Computed values

Within PET-OMat-S (machine-learned potential), Pb3GeSn2 (P3m1) (remark: without LO-TO splitting) is found to have a highest phonon wavenumber at q = 0 (without LO–TO splitting) of 185 cm^-1.
Mg2Mn2SSeTe2 (P4mm) (on the lattice of Mg2Zn2SSeTe2) was studied in rev-vdW-DF2, where its mean nearest-neighbor separation equals 2.635 Å and its average distance from the Mn site to its first coordination shell equals 2.736 Å.
Within revTPSS, AlIn2Sb3 (Cm) (ordered, space group Cm, 39% unlike pairs) (remark: doubtful: it includes the strain energy of another functional's geometry) is found to have an enthalpy of formation of -0.05 eV atom⁻¹.
Within GGA-PBE, Cd2BaP2 (P-3m1) (biaxially strained by +1% in the (11-20) plane) is found to have a strain component in the direction normal to (11-20) of -0.549 %.